Simulation summary

## triclinic Mg4 N8 Si2 Sn1 Zr1 [P1], neutral V$_\text{N}$ center (site 8 of 8), periodic cell with 32 atoms
WC results
remark: doubtful: the moment doesn't fit the electron count, so bands are partly filled on this k-mesh
calculated largest gap near E$_F$: 1.830 eV
calculated energy separation between the highest filled and lowest empty states: 0.000 eV

## SnGe3Si2N8 [R3m], neutral N vacancy (next to 3 Ge and 1 Sn), 28-atom cell
PBEsol results
calculated largest gap near E$_F$: 1.415 eV
calculated energy separation between the highest filled and lowest empty states: 0.000 eV